{"compound": "7-cation-layer free-standing (0001) slab of hexagonal wurtzite AlN (P63mc)", "system": "2×2 supercell, 3 OH⁻ added on the face P points toward and 3 H⁺ on the opposite face, 1 substitutional Sc_Al per 33 Å² in the outermost cation layer of that opposite face", "method": "r²SCAN on r²SCAN+rVV10 geometries", "remark": "the same calculation in r2SCAN+rVV10 missed its lab check", "segregation energy from the film's middle (negative if favorable) [eV per Sc]": 0.123}
{"compound": "alpha-quartz silica", "system": "Bi atom occupying a Si lattice site, charge 0, spin 1/2, about C1 symmetry, nucleus: O with 1 Si at 1.62 Å and 1 Bi at 2.07 Å, 3.94 Å from the atom with the most spin", "method": "PBEsol on HSE06 geometries", "isotropic ¹⁷O hyperfine coupling a [MHz]": -68.4, "axial ¹⁷O hyperfine coupling b (A∥ = a + 2b) [MHz]": -39.0, "quadrupole coupling eQVzz/h of ¹⁷O [MHz]": -5.46, "net spin on the atom (in its Voronoi cell) [electrons]": 0.236}
{"compound": "monoclinic zirconia", "space_group": "P2₁/c, no. 14", "system": "C atom occupying an O lattice site paired with an Y atom occupying a Zr lattice site, most stable geometry for each charge state", "method": "DD-r²SCAN", "remark": "the supercell may bias an open shell's anisotropy; not checked against measurements", "slope of the formation energy with tensile biaxial strain in the (001) plane (charge +2, Fermi level at the valence band top) [meV/%]": -154, "slope of the formation energy with tensile strain under uniaxial stress along [100] (charge +2, Fermi level at the valence band top) [meV/%]": -1}
{"compound": "HfZrO4", "space_group": "Pc", "system": "Ta on Hf's site next to Y on Zr's site, polar orthorhombic phase, Hf and Zr in alternate (001) planes, charge +1, spin 1/2, about C1 symmetry, nucleus: O with 2 Hf at 2.05 to 2.28 Å and 1 Zr at 2.17 Å, 2.39 Å from the atom with the most spin", "method": "HSE06 hybrid DFT", "remark": "a lower, rearranged state exists", "net p spin on the atom (in its PAW sphere) [electrons]": 0.223}
{"compound": "dissociation of adsorbed MoOCl₄ into adsorbed MoCl₄ and O on CH₃-precovered Mo(110) (7.1 CH₃ per nm²)", "system": "1.12 nm² of surface per periodic cell", "method": "optB88-vdW//rev-vdW-DF2", "remark": "the same calculation in rev-vdW-DF2 missed its lab check on clean surfaces' barriers; the barrier may be too high, as the path starts above the reactants' lowest state; the layer rearranges into a higher form than its reference, and a lower one may exist; any barrier to entering the layer is left out", "energy of the transition state relative to the gas-phase reactant [eV]": -2.14}
{"compound": "c-silicon", "system": "Al at a substitutional site paired with Au at a substitutional site, most stable geometry for each charge state", "method": "HSE06 hybrid DFT", "relaxation volume (charge +1, Fermi level at the valence band top) [Å³]": 7.9, "relaxation volume (charge +1, Fermi level at the conduction band bottom) [Å³]": 5.0, "slope of the formation energy with tensile biaxial strain in the (001) plane (charge +1, Fermi level at the valence band top, minimum over orientations) [meV/%]": -97, "slope of the formation energy with tensile biaxial strain in the (001) plane (charge +1, Fermi level at the valence band top, maximum over orientations) [meV/%]": -42, "slope of the formation energy with tensile strain under uniaxial stress along [110] (charge +1, Fermi level at the valence band top, minimum over orientations) [meV/%]": -101, "slope of the formation energy with tensile strain under uniaxial stress along [110] (charge +1, Fermi level at the valence band top, maximum over orientations) [meV/%]": 10}
{"compound": "dissociation of adsorbed N₂H₄ into adsorbed NH₂NH and H on CH₂CHCH₂-precovered Ir(111) (2.9 CH₂CHCH₂ per nm²)", "system": "1.03 nm² of surface per periodic cell", "method": "rev-vdW-DF2", "remark": "this method missed its lab check on clean surfaces' barriers; any barrier to entering the layer is left out", "energy of the transition state relative to the gas-phase reactant [eV]": -0.47}
{"compound": "an N vacancy near the interface of pseudomorphic Al0.5Ga0.5N on GaN(0001)", "system": "0.9 Å into the GaN from interface 2, the N face, (000-1), of GaN against Al0.5Ga0.5N, at a site bonded to 1 Al + 3 Ga", "method": "HISS", "remark": "one site in one model; shallow levels aren't counted", "stable charge with the Fermi level at the VBM of GaN [e]": 3, "stable charge with the Fermi level at the CBM of GaN [e]": -1}
{"compound": "cubic yttrium oxide", "space_group": "Ia-3, no. 206", "system": "H at an interstitial site paired with the O self-interstitial, charge +1, C1 symmetry, local vibrational mode: the highest of 4, mainly a stretch of O-H", "method": "PBEsol at r²SCAN's lattice", "remark": "the structure may be metastable in r2SCAN; rough, as the stretch pulls hard on its neighbours", "harmonic wavenumber [cm-1]": 3060}
{"compound": "indium gallium oxide (amorphous, 1 In per 5 Ga)", "system": "O atom (of a hydroxyl; neighbours Ga at 1.87 Å (which has 4 O), Ga at 2.29 Å (5 O); H at 0.969 Å; 0.97 Å from the defect) at interstitial H (charge -1; as a hydroxyl; nearest metals Ga at 2.4 Å, Ga at 2.6 Å, Ga at 2.7 Å, Ga at 2.7 Å and Ga at 2.8 Å)", "method": "LAK on r²SCAN geometries", "remark": "such values missed their lab check; a learned potential made the glass; metals trap two of the electrons, and in HSE06 such forms are almost never as stable as charge +1; the sign means little, as η is near 1", "quadrupole coupling C_Q of ¹⁷O [MHz]": -6.59, "field-gradient asymmetry η": 0.98}
{"compound": "As_2O≡Ga• near Al₂O₃ on cation-terminated In₀.₅Ga₀.₅As(001)", "system": "0.5 Å into the In0.5Ga0.5As from interface 2, the lower cation-terminated (001) face of In0.5Ga0.5As against Al2O3, total charge 0, reaction: among the atoms of Ga-H + HCl, a step that breaks Ga-H, Al-O, Al-O and O-H and forms Ga-Cl, In-Cl and H-H", "method": "r²SCAN+rVV10", "remark": "one path at one site in one model; the start was held apart, and is no minimum; the path dips below its start; the start differs between HSE06 and r2SCAN; not checked against measurements", "reaction energy (final less initial state) [eV]": -1.82}
{"compound": "sinoite (disilicon dinitride oxide)", "system": "N antisite on the O site, spin-polarized, total moment 1 μB at charge state 0 and 0 μB at charge state -1", "method": "r2SCAN meta-GGA", "remark": "such barriers missed their lab check, and real ones can be far lower", "Marcus capture barrier (hole capture at charge -1) [eV]": 0.06}